DFT results

Zr₄AlC₂Sb in P-6m2; PBEsol; lowest q = 0 optical phonon frequency ν_opt (minus sign if imaginary) 72.14 1/cm
VMo in P4/nmm; MACE-MPA-0 (machine-learned potential); lowest q = 0 optical phonon frequency ν_opt (minus sign if imaginary) 157.1 1/cm